Computed values

Compound & Symmetry & System & Theory & d$_{min}$(Sb–O), q = +1 [Å] & Distance of the Sb atom from the lattice site, charge +1 [Å] \\
\hline
HfZrO4 & P-1 & Sb on Hf's site, an ordered alloy & r2SCAN & 1.98 & 0.08 \\